First-principles data

| compound | space group | case | functional | conduction band minimum below the vacuum level [eV] |
|---|---|---|---|---|
| orthorhombic MgGeN2 | Pna21 | (010) surface, 13.3 Å film | PBE | 3.37 |